Computed values

We ran r2SCAN on an O atom (neighbours Ga at 1.82 Å (which has 4 O), Ga at 1.86 Å (4 O), Zn at 1.98 Å (5 O); 3.28 Å from the defect) at an O vacancy (charge 0; the missing O was bonded to 2 In and 2 Zn; nearest metals In at 1.4 Å, Zn at 2.0 Å, Zn at 2.0 Å, Zn at 3.3 Å and Ga at 3.3 Å) in amorphous InGaZnO4 (cooled at 270 K/ps) (remark: not checked against measurements; a learned potential made the glass; the structure isn't a minimum in HSE06; includes a lasting rearrangement of the glass; with the core hole its sign may differ) and found that its initial-state O 1s core-level binding energy shift relative to the O average in the defect-free film is -0.25 eV and its O 1s BE shift (initial state only, same atom, defective minus pristine) is -0.61 eV.